DFT results

r2SCAN+rVV10 predicts that the reaction Hf(NMe2)4 → C8H23HfN4* + H* (by C-H scission; Hf(NMe2)4 = tetrakis(dimethylamido)hafnium) at a full inhibitor layer of butanethiol (bound by BuSH → C4H9S* + ½ H2; 5.9 per nm²), less one molecule per cell, on clean Mo(110) surface (1.54 nm² cell) (remark: an unconfirmed saddle) has a QTAIM charge of the reacting Mo atom at the transition state of 0.14 e, a QTAIM charge of the reacting C atom at the transition state of 0.49 e and a QTAIM charge of the reacting H atom at the transition state of -0.36 e.